Simulation summary

| compound | symmetry | case | method | result |
|---|---|---|---|---|
| GaB3N2P2 | P3m1 | - | GLLB-SC | hole effective mass mh* harmonically averaged over directions 0.120 m_0 |
| Ta2NbWCo12 | I4/mmm | +0.8% equibiaxial strain in (001) | PBE | electronic density of states near the Fermi level (within about 0.4 eV) 0.990 states/eV per atom |
| NbSb2 | C2/m | +1.6% biaxial strain in the (010) plane | r2SCAN | strain energy 7.470 meV atom⁻¹; average in-plane stress (σxx + σyy)/2 (tensile > 0) 3.254 GPa |
| Se | P3121 | -1.5% biaxial strain in the (0001) plane | PET-OMat-S+D3(BJ) (machine-learned potential) | strain energy 1.163 meV atom⁻¹; average in-plane stress (σxx + σyy)/2 (tensile > 0) -0.478 GPa |